gaseous MeSH (name: methanethiol) was studied in G0W0@ωB97X-D3(BJ)//ωB97X-D3(BJ) (remark: not checked against measurements), where its binding energy of occupied level 6 (counted from the highest, with levels of like energy grouped) equals 21.1 eV and its binding energy of occupied level 7 (counted from the highest, with levels of like energy grouped) equals 24.7 eV. Within G0W0@ωB97X-D3(BJ)//ωB97X-D3(BJ), gaseous GeHF3 (name: trifluorogermane) (remark: not checked against measurements) is found to have a binding energy of occupied level 6 (counted from the highest, with levels of like energy grouped) of 20.7 eV and a binding energy of occupied level 7 (counted from the highest, with levels of like energy grouped) of 37.4 eV.